Compound	System	Method	Remark	Result
single N-for-O substitution in a low-density model of amorphous InGaZnO₄ at 4.75 g/cm³	O site, original bond lengths 1.83 Å (Ga), 2.10 Å (In), 2.21 Å (In)	HSE06 (relaxed in HSE06)	a learned potential made the glass; not checked against measurements, and a related check on crystals missed; one site in one model	U_eff 1.13 eV
electron-attachment-induced CO loss from gas-phase Pt(CO)₄ giving Pt(CO)₃⁻	-	ωB97M-V//ωB97X-D3(BJ)	not checked against measurements	Eth (thermochemical, 0 K) -0.54 eV
SiH₂Cl₂/C54-TiSi₂(111) (Si termination, N(CH₃)₂ precoverage 3.7 nm⁻²)	surface cell area 1.36 nm²	rev-vdW-DF2	this method missed its lab check on clean surfaces; an adsorbed state may be short-lived; it may split as it lands; it binds differently on the clean surface	ΔΔE_ads vs. clean surface (positive = weaker binding) 0.11 eV
isolated system of one neutral scandium atom and one neutral arsenic atom	lowest state found, V(r)/(Z_1Z_2e²/4πε_0r)	scalar-relativistic r2SCAN	not checked against measurements	screening function χ at an internuclear separation of 0.25 Å 0.190; screening function χ at an internuclear separation of 0.3 Å 0.148; screening function χ at an internuclear separation of 0.35 Å 0.119; screening function χ at an internuclear separation of 0.4 Å 0.0974; screening function χ at an internuclear separation of 0.45 Å 0.0777; screening function χ at an internuclear separation of 0.5 Å 0.0616
amorphous HfO₂ with 6.7 OH/nm²	reaction O-H* + Hf(NMe2)4 → O-Hf(NMe2)3* + HNMe2 (Hf(NMe2)4 = tetrakis(dimethylamido)hafnium) at a full inhibitor layer of hexamethyldisilazane (bound by SiMe3(NHSiMe3) + H* → SiC3H9* + SiC3H11N; 2.5 per nm²), less one molecule per cell,, 1.19 nm² supercell, gas pressure 10 Pa	transition-state theory on rev-vdW-DF2//r2SCAN+rVV10	not checked against measurements; from a constrained structure, not a true saddle; one patch of a glass that a learned potential made; the separated products may be too high; the top may be a constrained point on the way into the layer; with estimated vibrations	common logarithm of the net per-site reaction rate in s⁻¹ at 150 °C, competition from other reactions ignored 1.0; common logarithm of the net per-site reaction rate in s⁻¹ at 250 °C, competition from other reactions ignored -0.2; common logarithm of the net per-site reaction rate in s⁻¹ at 350 °C, competition from other reactions ignored -1.1
interfacial Mn in the Ir(111)/Si₃N₄(0001) coincidence interface (beta polymorph of Si₃N₄)	one impurity atom per 1.60 nm², near-coincidence match of 25:3 surface cells, in-plane rotation 30°, misfit accommodated by straining Si₃N₄ 3.2% and 3.2%	GGA-PBEsol	not checked against measurements; an idealized interface, with no sites tried inside the Si3N4	segregation energy at the most stable site, relative to a substitutional site in bulk Ir (negative = favorable segregation) -0.18 eV
clean Si0.75Ge0.25(001)-2×1, strained to the lattice of Si (−1.0%)	reaction BH3(g) → BH2* + H* (dissociative adsorption; BH2 goes to the Ge atom and H to the Si atom) at the two atoms of one dimer (bare Si and bare Ge), 2.36 nm² cell	rev-vdW-DF2//r2SCAN+rVV10	r2SCAN+rVV10 missed its lab check on barriers; one random arrangement of the alloy	activation energy from the adsorbed state 0.14 eV; TS energy vs. separated reactants -1.44 eV
the reaction Ru(CO)5* → Ru(CO)4* + CO* on Ru/Si-terminated CsCl-type RuSi(110)	-	harmonic transition-state theory on RPBE//rev-vdW-DF2	it probably has a faster way to split; further bonds break past the saddle	log10 k_fwd (s⁻¹) at 200 °C 9.6; log10 k_fwd (s⁻¹) at 300 °C 10.1; log10 k_fwd (s⁻¹) at 400 °C 10.4; log₁₀(k_−1/s⁻¹), reverse step, per site with θ = 1 for each reacting adsorbate, T = 300 °C -4.7; log10 γ at 300 °C, γ = reaction probability per gas-surface collision -4.7